{"formula": "initially unpassivated iridium (100) surface with iodine adsorbed to an areal density of 0.9 atoms/nm²", "case": "A = 1.18 nm² per surface cell", "xc": "r²SCAN+rVV10", "remark": "from a provisional projection", "arithmetic mean of the I-Ir ICOHP over added I atoms bonded to 4 Ir [eV]": -1.69, "ICOBI-derived mean bond order of I–Ir bonds formed by added I having 4 Ir in the first coordination shell": 0.28}